According to r²SCAN+rVV10, the reaction La-O + HF → La-F + H-O of one molecule with one La-O bond in amorphous phase of LaAlO3 (at one 2.5 Å bond picked as typical, with the attacked La bonded to 6 O, and the leaving O to 1 Al and 3 La at angles of 94°, 98° and 141° to the bond, before the molecule comes) (remark: a learned potential made the glass) has a net Bader charge of the lanthanum atom under attack of 2.17 e and an atoms-in-molecules (AIM) net charge of the leaving oxygen of -1.52 e.